Simulation summary

Formula; Symmetry; System; Functional; Result
InAs; -; slab cut parallel to the (110) plane, about 9 Å thick, with N for the outermost As; DFT (PBEsol); "mean nearest-neighbour distance 2.291 angstrom; out-of-plane distance between the outermost atoms 5.293 angstrom; nearest-neighbor distance between a substituted site and the rest of the film 2.122 angstrom"
TiPdSi2; P21/m; (010) surface, 3.5 Å film; DFT (PBE); "mean nearest-neighbour distance 2.458 angstrom; separation of the film's two opposite outermost atomic planes 2.184 angstrom; minimum interatomic distance 2.323 angstrom"
MnP-type NiSi; -; (100) facet, 10.3 Å film; DFT (PBE); "mean nearest-neighbour distance 2.285 angstrom; separation of the film's two opposite outermost atomic planes 9.342 angstrom; minimum interatomic distance 2.246 angstrom"
Al2Cu; -; slab cut parallel to the (101) plane, about 10 Å thick, with Pt for the outermost Cu; DFT (PBE); "mean nearest-neighbour distance 2.501 angstrom; out-of-plane distance between the outermost atoms 8.351 angstrom; nearest-neighbor distance between a substituted site and the rest of the film 2.486 angstrom"
NaHg2; P6/mmm; (10-11) facet, 10.7 Å film; DFT (PBE); "mean nearest-neighbour distance 3.090 angstrom; separation of the film's two opposite outermost atomic planes 8.627 angstrom; minimum interatomic distance 2.992 angstrom"
SnS2; I-42d; (110) facet, 9.5 Å film; DFT (LDA); "mean nearest-neighbour distance 2.341 angstrom; separation of the film's two opposite outermost atomic planes 8.306 angstrom; minimum interatomic distance 2.208 angstrom"
alpha-cristobalite SiO2; P41212; (100) surface, 5.0 Å film; DFT (PBEsol); "mean nearest-neighbour distance 1.630 angstrom; separation of the film's two opposite outermost atomic planes 2.119 angstrom; minimum interatomic distance 1.616 angstrom"
2H-MoTe2; P63/mmc; sheet, 2 layers; rev-vdW-DF2; "mean nearest-neighbour distance 2.728 angstrom; out-of-plane distance between the outermost atoms 10.71 angstrom; average layer spacing d_avg 7.090 angstrom"
GeBi2Se4; R3m; 2D sheet, 2 layers; r2SCAN+rVV10; "mean nearest-neighbour distance 2.815 angstrom; out-of-plane distance between the outermost atoms 24.08 angstrom; average layer spacing d_avg 13.46 angstrom"
VPtSi; F-43m; (110) facet, 8.1 Å film; DFT (PBEsol); "mean nearest-neighbour distance 2.440 angstrom; separation of the film's two opposite outermost atomic planes 6.201 angstrom; minimum interatomic distance 2.363 angstrom"
BaS; -; slab cut parallel to the (110) plane, about 11 Å thick, with Ca for the outermost Ba; DFT (PBEsol); "mean nearest-neighbour distance 2.938 angstrom; out-of-plane distance between the outermost atoms 8.564 angstrom; nearest-neighbor distance between a substituted site and the rest of the film 2.773 angstrom"
ZrTiO4; Pmn21; (100) facet, 7.8 Å film; DFT (PBEsol); "mean nearest-neighbour distance 1.851 angstrom; separation of the film's two opposite outermost atomic planes 6.218 angstrom; minimum interatomic distance 1.791 angstrom"